Simulation summary

Q: What does r²SCAN give for CrNbTaBa₃O₉ in P3m1?
A: The calculated E_g is 0.0 eV.

Task: estimate the SG4 result for a neutral K vacancy in KAsS3 in P21 (30-atom cell, from the pure elements).
Answer: E_f 3.3 eV

Task: estimate the PBEsol result for Nb₂ZrBaO₈ in P3̄m1.
Answer: calculated E_g 4.1 eV

Q: What does BEEF-vdW give for HgAg₂SiOTeSe₂ in Cm (remark: doubtful: it includes the strain energy of another functional's geometry)?
A: The mixing energy relative to Ag₂HgSiOTe₃ and Ag₂HgSiOSe₃ in the Cm structure is 7.005 meV atom⁻¹.

Q: What does HSE06 give for Tl₂MgSiTe₄ in I4̄2m?
A: The incompressibility is 21 GPa.

Task: estimate the HSE06 result for a neutral Tc interstitial in KTcCl3 in Cc (40-atom cell).
Answer: calculated maximum gap around the Fermi energy 1.576 eV, calculated HOMO-LUMO energy gap ΔE_HL 1.576 eV, net magnetic moment of the simulation cell (spin only) 1 μB and maximum spin magnetic moment on a single atom 1.091 μB

Task: estimate the rVV10 result for a 2D form of Mo₂NbSe₄Te₂ in Cm (1 layer).
Answer: work function 5.2 eV

Q: What does r²SCAN give for the (100) surface plane of In₃Hf₂Mg in Cmmm (6.2 Å film)?
A: The surface energy is 1.5 J/m².

Q: What does HSE12s+SOC give for the (100) surface plane of Ag₂Ca₃ in P4/mbm (4.0 Å film) (remark: doubtful: it includes the strain energy of another functional's geometry)?
A: The surface energy is 0.7 J/m².

Q: What does PBEsol give for the point defect Mn_Co (next to 4 Co and 4 Ir) in GaCo₂Ir in F4̄3m (1 in 16)?
A: The electronic density of states near the Fermi level (within about 0.4 eV) is 1.019 states/eV per atom, the spin polarization near the Fermi level is -56.10 % and the maximum spin magnetic moment on a single atom is 3.111 μB.

Q: What does LDA give for the point defect Bi_Sb (site 2 of 3) in GeSb₃Se₆ in P1 (1 in 9) (remark: doubtful: it includes the strain energy of another functional's geometry)?
A: The ΔE_sub is -0.5 eV.

Q: What does r²SCAN give for the neutral point defect V_Ir in Sn₄Ir in C2/m (30-atom cell, Ir-rich)?
A: The E_f is 1.9 eV.

Q: What does r²SCAN give for the point defect Sc_Hf (8-fold site) in Ir₃Hf₅ in P6₃/mcm (1 in 20)?
A: The a is 7.930 Å, the c-axis lattice parameter is 5.511 Å, the average distance from the dopant site to its 8 nearest neighbors is 2.784 Å and the per-atom volume change ΔV/V_0 is -0.209 %.

Q: What does optB88-vdW give for a neutral Ti vacancy (site 2 of 2) in Ti4C2AsSe in P-6m2 (32-atom cell)?
A: The electronic density of states near the Fermi level (within about 0.4 eV) is 0.500 states/eV per atom.

Q: What does r²SCAN+D3(BJ) give for the neutral point defect S_Mo in Mo₂TiWS₈ in Imm2 (24-atom cell, from the pure elements)?
A: The E_f is 6.1 eV.

Task: estimate the vdW-DF result for Ta2Pd4AgHg2 in C2/m.
Answer: electronic density of states near the Fermi level (within about 0.4 eV) 0.611 states/eV per atom

Q: What does HSE06 give for VMoO5 in Cm?
A: The electronic density of states near the Fermi level (within about 0.2 eV) is 0.113 states/eV per atom.

Q: What does LDA give for the neutral point defect V_Br in SnClBr in Pnma (24-atom cell, from the pure elements) (remark: doubtful: it includes the strain energy of another functional's geometry)?
A: The E_f is 3.7 eV.

Task: estimate the r²SCAN result for Zn₃Co₂La₄ in P2/m.
Answer: formation energy from the elements -0.2 eV per atom

Task: estimate the rVV10 result for CuV2F12 in P-1.
Answer: formation energy from the elements -2.6 eV per atom

Task: estimate the HSE06 result for the (100) surface plane of AlAg₂ in P4/nmm (4.3 Å film) (remark: doubtful: it includes the strain energy of another functional's geometry).
Answer: surface energy 0.9 J/m²

Q: What does HSE06+D3 give for a sheet of MgSb2F8 in C2/m (2 layers) (remark: doubtful)?
A: The effective mass of electrons is 2.50 m_0.

Q: What does r²SCAN+D3(BJ) give for Ru₂Si in Pnma?
A: The calculated E_g is 0.0 eV.

Task: estimate the r²SCAN+SOC result for the neutral point defect V_Au in Zn₃Au₄Sc in P4/mmm (32-atom cell, from the pure elements) (remark: doubtful: it includes the strain energy of another functional's geometry).
Answer: E_f 0.7 eV